r2SCAN meta-GGA run on corundum-type Mg4Ta2O9, (10-11) surface, O (out of 3 O) termination above Mg (out of Mg2Ta), O (out of 3 O), 2 O (out of 3 O), MgTa (out of Mg2Ta), 2 O (out of 3 O) and Mg2Ta finished: surface energy = 1.38 J/m2
r2SCAN+rVV10 run on ordered Mg0.5Hg0.5Se in P3m1, (11-20) surface, MgHgSe2 termination above MgHgSe2 finished: surface energy = 0.42 J/m2
r2SCAN+U run on MnPtF6 in R-3, (01-12) surface, F termination above 2 F finished: surface energy = 0.42 J/m2
r2SCAN+rVV10 run on BaYAgSe3 in Cmcm, (011) surface, Ag termination above Se finished: surface energy = 0.62 J/m2
r2SCAN+rVV10 run on Cu(IO3)2 in P21/m, (100) surface, ending in O over I and 4 O finished: surface energy = 0.55 J/m2
r2SCAN+U run on VP2O7 in Fdd2, (010) surface, O termination above P finished: surface energy = 0.77 J/m2
r2SCAN+U run on rutile MnF2, (101) surface, F termination above Mn finished: surface energy = 0.62 J/m2
r2SCAN+rVV10 run on CsP7 in Pbcm, (010) surface, P termination above 2 P finished: surface energy = 0.22 J/m2
r2SCAN meta-GGA run on LaFeSi in P4/nmm, (001) surface, La termination above Si finished: surface energy = 0.45 J/m2
r2SCAN+rVV10 run on CuMnTe4 in P2/m, (100) surface, Te termination above Te and CuMn finished: surface energy = 0.28 J/m2
r2SCAN+rVV10 run on CrSbSe3 in Pnma, (101) surface, ending in Sb over half a plane of Se and Se finished: surface energy = 0.45 J/m2
r2SCAN meta-GGA run on ZnRhF5 in C2/c, (001) surface, ending in half a plane of Rh over F finished: surface energy = 0.43 J/m2
r2SCAN meta-GGA run on Ba2Y2O5 in C2/m, (100) surface, O termination above Ba finished: surface energy = 0.57 J/m2
r2SCAN+rVV10 run on BaAgAsS3 in C2/m, (001) surface, Ba termination above AsS2 finished: surface energy = 0.31 J/m2
r2SCAN meta-GGA run on alpha-Zr5Si4, (100) surface, Si termination above half a layer of Zr and Zr2Si finished: surface energy = 2.00 J/m2
r2SCAN+U run on CaNiCoF6 in P42nm, (110) surface, 2 F termination above F finished: surface energy = 0.61 J/m2
r2SCAN+rVV10 run on baylissite (K2Mg(CO3)2·4H2O), (10-2) surface, H termination above K finished: surface energy = 0.39 J/m2
r2SCAN meta-GGA run on Ca3Zn8 in Immm, (100) surface, Ca3Zn8 termination above Ca3Zn8 finished: surface energy = 0.86 J/m2
r2SCAN meta-GGA run on RbSbBrF3 in P-1, (1-10) surface, F termination above Sb finished: surface energy = 0.14 J/m2
r2SCAN+rVV10 run on RbSn2Br5 in I4/mcm, (101) surface, ending in half a plane of Br over Br and Sn finished: surface energy = 0.22 J/m2
r2SCAN meta-GGA run on low-temperature phase MnBi in P63/mmc, (0001) surface, ending in half a plane of Mn over Bi finished: surface energy = 0.83 J/m2
r2SCAN meta-GGA run on Ca2Zr3O8 in C2/m, (31-1) surface, O termination above O and ZrO finished: surface energy = 0.92 J/m2
r2SCAN+rVV10 run on BaAu2GeSe4 in I222, (010) surface, 2 Se termination above BaAu2Ge finished: surface energy = 0.30 J/m2
r2SCAN+U run on Cs3NiF7 in P4/mbm, (100) surface, Cs termination above F finished: surface energy = 0.18 J/m2
r2SCAN meta-GGA run on La4Cu3MoO12 in P21/m, (100) surface, O termination above Cu, MoO4 and 2 O finished: surface energy = 0.73 J/m2
r2SCAN meta-GGA run on PN2H in P212121, (010) surface, ending in H over N and N finished: surface energy = 1.55 J/m2
r2SCAN meta-GGA run on Ta2C in Pnma, (100) surface, ending in Ta over C finished: surface energy = 3.88 J/m2
r2SCAN+rVV10 run on Sr2MnSb2 in Pnma, (101) surface, 2 Sr termination above 2 Mn, 2 Sr, Sb, 2 Sb, 2 Sr, 2 Sb, Sr2Sb2, SrSb2 and MnSb3 finished: surface energy = 0.72 J/m2
r2SCAN+rVV10 run on ordered MgTe0.5S0.5 in I-42d, (110) surface, Mg termination above TeS finished: surface energy = 0.59 J/m2
r2SCAN meta-GGA run on Ti6PdSb in Pm-3, (110) surface, ending in half a plane of PdSb over 2 Ti finished: surface energy = 1.92 J/m2
r2SCAN meta-GGA run on CrAs in P63/mmc, (10-11) surface, ending in half a plane of Cr over As finished: surface energy = 1.40 J/m2
r2SCAN meta-GGA run on CaPtGa2 in Cmcm, (021) surface, Ca termination above Ga finished: surface energy = 1.08 J/m2